| compound | method | remark | result |
|---|---|---|---|
| a single Co adatom on Cu(100) with a quarter monolayer of O | r2SCAN+rVV10 | the added element's arrangement is assumed | distance to the nearest O atom (at the easiest hop's saddle) 1.85 Å; height above the clean surface's outermost atom (at the easiest hop's saddle) 0.89 Å; Bader charge (at the easiest hop's saddle) 0.56 e; magnitude of its Hirshfeld spin moment (at the easiest hop's saddle) 2.16 μB |
| a single Ru adatom on bare monoclinic HfO2(-111) | r2SCAN+rVV10 | - | distance to the nearest O atom (at the easiest hop's saddle) 1.91 Å; height above the clean surface's outermost atom (at the easiest hop's saddle) 1.03 Å; Bader charge (at the easiest hop's saddle) 0.06 e; magnitude of its Hirshfeld spin moment (at the easiest hop's saddle) 1.90 μB |
| a single In adatom on bare anatase TiO2(101) | r2SCAN+rVV10 | - | distance to the nearest O atom (at its lowest site) 2.33 Å; height above the clean surface's outermost atom (at its lowest site) 1.33 Å; Bader charge (at its lowest site) 0.81 e; magnitude of its Hirshfeld spin moment (at its lowest site) 0.00 μB |